DFT results

r2SCAN with semicore states run on amorphous InGaZnO4 of low density (5.53 g/cm³), O atom (bonded to 1 In and 3 Zn at 1.92 to 2.29 Å), defect-free, quenched sample 3 (remark: such values missed their lab check; a learned potential made the glass) finished: oxygen-17 quadrupolar coupling C_Q = -1.81 MHz